GaAl3As4 (Pm)
functional: PET-OMAD-S (machine-learned potential)
B_0: 69 GPa

Pt3Cu2 (P-3m1, no. 164)
functional: DFT-PBEsol
B_0: 240 GPa